| Crystal | Symmetry | Case | Method | N(E) within ~0.2 eV of EF [states/eV per atom] | Spin polarisation of the electronic states near the Fermi level [%] | Largest local spin magnetic moment μ_spin [Bohr magnetons] |
|---|---|---|---|---|---|---|
| UAsS | #129 | (100) slab, 3.8-Å-thick slab | r2SCAN | 0.703 | 8.97 | 1.706 |